Ag interstitial near the amorphous Al2O3/amorphous InGaZn4O7 interface, 0.1 Å past interface 1 into the amorphous InGaZn4O7, for q = +3 bound to 4 O, for q = +1 bound to 4 O + 1 Zn
functional: DFT-HSE06
remark: one site in one model; the glass itself may hold the carrier; includes a wider rearrangement of the stack; the defect moves or rebonds away from this site; not converged with the cell's size; its depth differs with its charge; includes rebonding
vertical transition level relative to the a-InGaZn4O7 valence band maximum, q = +2 → +1: 2.39 eV
E(q = +1, geometry of q = +2) − E(q = +1, relaxed geometry): 1.48 eV
vertical transition level relative to the a-InGaZn4O7 valence band maximum, q = +1 → +2: -0.18 eV
E(q = +2, geometry of q = +1) − E(q = +2, relaxed geometry): 1.09 eV
offset ΔQ of the potential energy minima in the configuration coordinate diagram, +2/+1: 26.0 amu^½ Å